Task: estimate the BEEF-vdW + harmonic transition-state theory on rescaled rev-vdW-DF2 geometries and vibrations result for outward O diffusion at the (0001) facet of ferromagnetic Co (the most weakly bound atom of an adsorbed layer of 4.2 O atoms/nm² (2 per cell), with the others left on the surface, from its most stable site 2.15 to 4.3 Å deep to that up to 2.15 Å deep) (remark: not checked against measurements; a lower route may have been missed).
Answer: decadic logarithm of the 200 °C rate coefficient in s⁻¹ -1.7, decadic logarithm of the 300 °C rate coefficient in s⁻¹ 0.8 and decadic logarithm of the 400 °C rate coefficient in s⁻¹ 2.6